Simulation summary

MS0 run on Hf2ZrVN4 [R3m], Sc substituting for Hf (site 2 of 2), 1 in 8 finished: degree of spin polarisation around EF = 18.46 %, maximum site-projected spin moment = 1.848 μ_B
r2SCAN+rVV10 run on CoPd12Rh2 [C2/m] finished: degree of spin polarisation around EF = -32.88 %, maximum site-projected spin moment = 2.340 μ_B
r2SCAN+rVV10 run on BiNiF6 [R-3] (remark: doubtful) finished: degree of spin polarisation around EF = -26.29 %
r2SCAN run on CaCrLa2O6 [R-3], nitrogen dopant on an oxygen site (N_O), 1 out of 18 finished: degree of spin polarisation around EF = 99.99 %, total spin magnetic moment of the cell = 5 μ_B, maximum site-projected spin moment = 1.749 μ_B
r2SCAN run on Co2CrGa Heusler alloy, zinc dopant on a gallium site (Zn_Ga), 1 out of 8 finished: degree of spin polarisation around EF = 50.81 %, total spin magnetic moment of the cell = 24.21 μ_B, maximum site-projected spin moment = 1.651 μ_B
PBEsol run on Cu2NiPt [I4/mmm], neutral nickel antisite on the copper site (Ni_Cu), cell size N_atoms = 32 finished: degree of spin polarisation around EF = -13.36 %, maximum site-projected spin moment = 0.521 μ_B
r2SCAN+rVV10 run on CaNi2Zn3 [P6/mmm], Fe substituting for Ni, 1 in 12 finished: degree of spin polarisation around EF = -2.88 %, total spin magnetic moment of the cell = 1.704 μ_B, maximum site-projected spin moment = 2.618 μ_B
LDA run on CsCo3O6 [C2/m], neutral Co vacancy (site 2 of 2), 30-atom cell (remark: doubtful: the smearing may have much effect on the result) finished: degree of spin polarisation around EF = -23.26 %, total spin magnetic moment of the cell = 4.898 μ_B, maximum site-projected spin moment = 0.468 μ_B
r2SCAN run on Mg2TiAu3 [P4/mmm], (110) surface, 8.9 Å film (remark: doubtful) finished: degree of spin polarisation around EF = 13.11 %
SOGGA run on CoNi2Zn(100) slab [I4/mmm], 7.1 Å thick film (remark: doubtful) finished: degree of spin polarisation around EF = -77.84 %
optB88-vdW run on CoNi2Pt(100) slab [I4/mmm], 5.4 Å thick film finished: degree of spin polarisation around EF = -71.64 %, maximum site-projected spin moment = 1.914 μ_B
PBEsol run on In4IrSc5(110) slab [P4/mmm], 8.9 Å thick film finished: degree of spin polarisation around EF = 1.97 %
PBEsol run on CoFe2Mn3, (010) slab, approximately 8 Å thick, indexed in the ordered unit cell, with Ni on the outermost Mn sites (remark: doubtful: the cells may be in different spin or electronic states, so their differences needn't come from the stated change) finished: degree of spin polarisation around EF = -16.88 %, maximum site-projected spin moment = 2.964 μ_B
PBEsol run on PdNi4Cu3 [P2/c] (remark: doubtful: the average over energy may be far from the value at the Fermi level itself, and can even change the other way) finished: degree of spin polarisation around EF = -42.90 %
HSE06 run on CCr2LaSi2 [P4/mmm], neutral lanthanum vacancy (V_La), cell size N_atoms = 24 finished: degree of spin polarisation around EF = 4.85 %, total spin magnetic moment of the cell = 14.77 μ_B, maximum site-projected spin moment = 2.049 μ_B
vdW-DF-cx run on La2CoNiO6 [R-3] (remark: doubtful) finished: degree of spin polarisation around EF = -59.52 %
HSE12s run on Y2Co3Ge [P63/mmc], (10-10) surface, 4.5 Å film (remark: doubtful) finished: degree of spin polarisation around EF = 12.85 %
r2SCAN+rVV10 run on ordered V2NbMo0.5W0.5Te8 [Amm2] (remark: doubtful: the cells may be in different spin or electronic states, so their differences needn't come from the stated change) finished: degree of spin polarisation around EF = 15.77 %, mixing energy relative to V2NbMoTe8 and V2NbWTe8 in the Pmm2 structure = -1.287 meV atom⁻¹
LDA run on CoIr2Sc3 [P-3m1], zirconium dopant on a scandium site (Zr_Sc) (next to 1 Co and 7 Ir), dopant: Zr, 16.7% (remark: doubtful: the average over energy may be far from the value at the Fermi level itself, and can even change the other way) finished: degree of spin polarisation around EF = 5.36 %
PBEsol run on Co13V3 [Amm2] (remark: doubtful: the average over energy may be far from the value at the Fermi level itself, and can even change the other way) finished: degree of spin polarisation around EF = -23.86 %
BEEF-vdW run on Sc6IrCo5 [Cmmm], (010) surface, 19.7 Å film (remark: doubtful) finished: degree of spin polarisation around EF = -9.61 %
MGGAC run on CrRu2Sn [R-3m], iron dopant on a chromium site (Fe_Cr), 1 out of 8 finished: degree of spin polarisation around EF = 15.26 %, total spin magnetic moment of the cell = 2.458 μ_B, maximum site-projected spin moment = 3.443 μ_B
PBEsol run on CeCuOTe(100) slab [P4/nmm], 6.0 Å thick film finished: degree of spin polarisation around EF = 95.81 %, maximum site-projected spin moment = 0.813 μ_B
HSEsol run on Au3V [Pm-3m] finished: degree of spin polarisation around EF = 7.73 %, maximum site-projected spin moment = 2.739 μ_B